## GaAl2N3 (I-4m2)
DFT-PBEsol results
volume per atom: 10.8 Å³ per atom

## c-BAs, (001) biaxial strain, ε = +1.5%
GFN1-xTB (tight binding) results
strain energy E_s: 5.761 meV atom⁻¹
half-trace of the in-plane stress tensor (compression negative): 4.585 GPa

## rocksalt SrS, uniaxial [001] strain of -0.5%
MACE-MPA-0 (machine-learned potential) results
strain energy E_s: 0.218 meV atom⁻¹
longitudinal stress in uniaxial tension (+) or compression (−): -0.514 GPa

## Heusler TiNi₂Ga (Fm3̄m)
DFT (LDA) results
density of electronic states g(E) within roughly 0.2 eV on either side of the Fermi level: 0.814 states/eV per atom
average Fermi velocity: 2.788 10⁵ m/s
Voigt–Reuss–Hill shear modulus: 59.94 GPa
modulus of elasticity (Hill average): 163.9 GPa
elastic stiffness constant C11: 238.6 GPa
elastic stiffness constant C12: 188.7 GPa